We ran LAK on r2SCAN geometries on an O atom (bonded to 2 In and 2 Zn at 1.92 to 2.18 Å) in amorphous In-Ga-Zn-O (In:Ga:Zn = 1:1:2) (pristine, quenched model 5) (remark: such values missed their lab check; a learned potential made the glass) and found that its C_Q (e²qQ/h) of ¹⁷O is -2.29 MHz.
We ran r2SCAN on r2SCAN+rVV10 geometries on the reaction Si-CH3 + HCl → Si-Cl + CH4 of one molecule with one Si-CH3 bond in methyl-terminated OSG (SiCOH) with Me/Si ≈ 0.33 (Si<sub>30</sub>C<sub>10</sub>O<sub>55</sub>H<sub>30</sub> cell) (attack on Si bonded to 3 O and 1 C, cleaving one 1.84 Å bond to C that carries 3 H and 1 Si, at 111°, 111° and 111° to that bond, site chosen for low product energy) (remark: barely checked against measurements; the glass is a bond-switching model; probably about 0.2 eV too low, to judge by coupled cluster on molecules) and found that its relative TS energy ΔE<sub>TS</sub> (w.r.t. the gas-phase reactant and guest-free glass) is 2.04 eV and its barrier to reaction from the molecule's energetically most favourable state beside the bond is 2.27 eV.
When an In atom (with a share of the trapped electrons; neighbours O at 2.04, 2.18, 2.19 and 2.50 Å; nearest metal Ga at 2.94 Å; 4.62 Å from the defect) at an O vacancy holding one H (charge -1; as H on metal; the missing O was bonded to 2 In and 2 Ga; nearest metals In at 2.0 Å, In at 2.3 Å, Ga at 2.3 Å, Ga at 2.3 Å and In at 2.9 Å) in amorphous In-Ga-Zn-O (In:Ga:Zn = 3:2:1) is calculated with LAK ΔSCF on r2SCAN geometries (remark: not checked against measurements; a learned potential made the glass; it may ionize in a larger cell; metals trap two of the electrons, and in HSE06 such forms are almost never as stable as charge +1; without the cell's charged background, about 0.2 eV higher per unit of positive charge), the In 3d binding energy relative to the average for indium in the defect-free film is -0.98 eV.
We ran rev-vdW-DF2 on the band of the wag of CH2 bonded to C and Si (mixed with the rock of CH3 bonded to C; one mode per cell) at the reacting site after the step Si-H* + Si(nPr)(OMe)3 → Si-Si(nPr)(OMe)2* + MeOH on Si(100)-(2×1), with one H on each dimer atom (1.2 nm² cell) (remark: not checked against measurements; the product may have lower forms) and found that its integrated IR absorption intensity per cell, polarised along the surface normal is 0.0 km/mol.